First-principles data

Cs2InCrI3Cl3 (space group Fmm2) by LDA (remark: doubtful: it includes the strain energy of another functional's geometry) => Cs2InCrCl6–Cs2InCrI6 mixing energy (Fm-3m endmembers as reference) 23.66 meV atom⁻¹